Computed values

Within r2SCAN meta-GGA, V2RuIr5 [Amm2] is found to have an average Bader volume of V of 8.5 Å^3, an average Bader volume of Ru of 13.8 Å^3 and an average Bader volume of Ir of 15.8 Å^3.
Within r2SCAN+U, Bi6VO8(PO4)2 [C2] is found to have an average Bader volume of Bi of 18.1 Å^3, an average Bader volume of V of 7.1 Å^3, an average Bader volume of P of 2.9 Å^3 and an average Bader volume of O of 13.6 Å^3.
WMnIr2 [I4/mmm] was studied in r2SCAN meta-GGA, where its average Bader volume of W equals 13.2 Å^3, its average Bader volume of Mn equals 9.7 Å^3 and its average Bader volume of Ir equals 17.1 Å^3.
barium orthotellurate [Fm-3m] was studied in r2SCAN meta-GGA, where its average Bader volume of Ba equals 24.2 Å^3, its average Bader volume of Te equals 8.3 Å^3 and its average Bader volume of O equals 15.3 Å^3.
InS2BrO8 [C2/m] was studied in r2SCAN meta-GGA, where its average Bader volume of In equals 11.1 Å^3, its average Bader volume of S equals 3.5 Å^3, its average Bader volume of Br equals 30.8 Å^3 and its average Bader volume of O equals 16.1 Å^3.
Sr2InSn2 [C2/m] was studied in r2SCAN meta-GGA, where its average Bader volume of Sr equals 22.3 Å^3, its average Bader volume of In equals 31.3 Å^3 and its average Bader volume of Sn equals 43.0 Å^3.
Within r2SCAN meta-GGA, Ca2Ni2GaC [Immm] is found to have an average Bader volume of Ca of 14.3 Å^3, an average Bader volume of Ni of 19.6 Å^3, an average Bader volume of Ga of 23.0 Å^3 and an average Bader volume of C of 16.0 Å^3.
Sr2NiPdO5 [Cmc21] was studied in r2SCAN+U, where its average Bader volume of Sr equals 15.8 Å^3, its average Bader volume of Ni equals 10.8 Å^3, its average Bader volume of Pd equals 11.8 Å^3 and its average Bader volume of O equals 13.1 Å^3.
Within r2SCAN meta-GGA, Cd3In [Pm-3m] is found to have an average Bader volume of Cd of 22.3 Å^3 and an average Bader volume of In of 24.1 Å^3.
Sr6In2N [Fm-3m] was studied in r2SCAN meta-GGA, where its average Bader volume of Sr equals 24.6 Å^3, its average Bader volume of In equals 66.7 Å^3 and its average Bader volume of N equals 20.2 Å^3.
Within r2SCAN+rVV10, BiMnSn2Se5 [Cmc21] is found to have an average Bader volume of Bi of 24.3 Å^3, an average Bader volume of Mn of 13.1 Å^3, an average Bader volume of Sn of 24.6 Å^3 and an average Bader volume of Se of 31.0 Å^3.
Sc2Rh3In2 [R-3m] was studied in r2SCAN meta-GGA, where its average Bader volume of Sc equals 10.5 Å^3, its average Bader volume of Rh equals 21.9 Å^3 and its average Bader volume of In equals 20.6 Å^3.
Within r2SCAN+rVV10, C9H9ClO [Fdd2] is found to have an average Bader volume of C of 9.9 Å^3, an average Bader volume of H of 6.3 Å^3, an average Bader volume of O of 16.7 Å^3 and an average Bader volume of Cl of 30.9 Å^3.
Within r2SCAN+rVV10, SrCdGeCl6 [P42nm] is found to have an average Bader volume of Sr of 18.8 Å^3, an average Bader volume of Cd of 16.0 Å^3, an average Bader volume of Ge of 16.6 Å^3 and an average Bader volume of Cl of 33.1 Å^3.
Within r2SCAN+rVV10, RbCdInI4 [P21/m] is found to have an average Bader volume of Rb of 30.0 Å^3, an average Bader volume of Cd of 22.4 Å^3, an average Bader volume of In of 32.8 Å^3 and an average Bader volume of I of 52.1 Å^3.
Sr2MgNiSn6 [P-3m1] was studied in r2SCAN meta-GGA, where its average Bader volume of Sr equals 21.0 Å^3, its average Bader volume of Mg equals 7.5 Å^3, its average Bader volume of Ni equals 15.4 Å^3 and its average Bader volume of Sn equals 33.9 Å^3.
Within r2SCAN+rVV10, SrMgN [Cmcm] is found to have an average Bader volume of Sr of 37.2 Å^3, an average Bader volume of Mg of 5.8 Å^3 and an average Bader volume of N of 24.0 Å^3.
Cs2US2F2 [C2/m] was studied in r2SCAN+rVV10, where its average Bader volume of Cs equals 36.2 Å^3, its average Bader volume of U equals 19.0 Å^3, its average Bader volume of S equals 35.5 Å^3 and its average Bader volume of F equals 16.1 Å^3.
Within r2SCAN meta-GGA, Cu3NiCr8S16 [R3m] is found to have an average Bader volume of Cu of 13.3 Å^3, an average Bader volume of Ni of 12.8 Å^3, an average Bader volume of Cr of 9.4 Å^3 and an average Bader volume of S of 21.7 Å^3.
C15H18N2O3 [P-1] was studied in r2SCAN+rVV10, where its average Bader volume of C equals 8.9 Å^3, its average Bader volume of H equals 5.9 Å^3, its average Bader volume of O equals 15.5 Å^3 and its average Bader volume of N equals 12.7 Å^3.
SrB4O6F2 [P-1] was studied in r2SCAN meta-GGA, where its average Bader volume of Sr equals 16.8 Å^3, its average Bader volume of B equals 1.4 Å^3, its average Bader volume of O equals 16.1 Å^3 and its average Bader volume of F equals 15.9 Å^3.
SrAg2AlSi [Imm2] was studied in r2SCAN meta-GGA, where its average Bader volume of Sr equals 18.8 Å^3, its average Bader volume of Ag equals 23.9 Å^3, its average Bader volume of Al equals 13.4 Å^3 and its average Bader volume of Si equals 25.8 Å^3.
Within r2SCAN meta-GGA, Ni3Al2Si [Cmmm] is found to have an average Bader volume of Ni of 14.4 Å^3, an average Bader volume of Al of 6.0 Å^3 and an average Bader volume of Si of 13.6 Å^3.
Within r2SCAN meta-GGA, Mo2Rh9Ir [P-1] is found to have an average Bader volume of Mo of 12.4 Å^3, an average Bader volume of Rh of 14.2 Å^3 and an average Bader volume of Ir of 15.7 Å^3.
Within r2SCAN+rVV10, Y8As3PTe4 [R-3m] is found to have an average Bader volume of Y of 16.2 Å^3, an average Bader volume of As of 33.8 Å^3, an average Bader volume of P of 32.1 Å^3 and an average Bader volume of Te of 39.8 Å^3.
Y6RhO12 [R-3] was studied in r2SCAN meta-GGA, where its average Bader volume of Y equals 12.4 Å^3, its average Bader volume of Rh equals 10.0 Å^3 and its average Bader volume of O equals 14.2 Å^3.
Within r2SCAN meta-GGA, TiTa3Fe4 [P4/mmm] is found to have an average Bader volume of Ti of 10.1 Å^3, an average Bader volume of Ta of 14.6 Å^3 and an average Bader volume of Fe of 14.7 Å^3.
EuAcMg2 [P4/mmm] was studied in r2SCAN meta-GGA, where its average Bader volume of Eu equals 28.4 Å^3, its average Bader volume of Ac equals 39.6 Å^3 and its average Bader volume of Mg equals 34.4 Å^3.
Within r2SCAN meta-GGA, Mg4Ga3 [P63/m] is found to have an average Bader volume of Mg of 8.6 Å^3 and an average Bader volume of Ga of 33.8 Å^3.
Y6PTe3Se2 [C2/m] was studied in r2SCAN+rVV10, where its average Bader volume of Y equals 16.5 Å^3, its average Bader volume of P equals 31.6 Å^3, its average Bader volume of Te equals 39.8 Å^3 and its average Bader volume of Se equals 31.9 Å^3.
Within r2SCAN meta-GGA, ScCu8 [I4/mmm] is found to have an average Bader volume of Sc of 9.8 Å^3 and an average Bader volume of Cu of 12.9 Å^3.
Within r2SCAN meta-GGA, Ti2Cr2AlC3 [P63/mmc] is found to have an average Bader volume of Ti of 7.7 Å^3, an average Bader volume of Cr of 11.2 Å^3, an average Bader volume of Al of 16.1 Å^3 and an average Bader volume of C of 11.4 Å^3.